Ba₂BiO₉ScTi₂ (space group Cmmm, orthorhombic) was studied in HSE06, where its a-axis length equals 5.697 Å, its b-axis length equals 16.83 Å, its lattice constant c equals 3.998 Å, its crystallographic density D_x equals 6.657 g cm⁻³ and its avg. NN distance r_NN equals 2.121 Å.